Formula  Case  Functional  Remark  Initial-state O 1s binding-energy shift (relative to its element's mean in the defect-free film) [eV]  Initial-state O 1s binding-energy shift (relative to the same atom without the defect) [eV]
amorphous In-Ga-O with In:Ga = 2:1  O atom (bonded to 3 In; 3.09 Å from the defect) at an O vacancy (charge +2; the missing O was bonded to 1 In and 2 Ga; nearest metals Ga at 2.6 Å, In at 2.7 Å, In at 2.9 Å, Ga at 2.9 Å and Ga at 3.5 Å)  r2SCAN meta-GGA  not checked against measurements; a learned potential made the glass; includes a lasting rearrangement of the glass; without the cell's charged background, about 0.2 eV higher per unit of positive charge; with the core hole its sign may differ  -0.48  0.10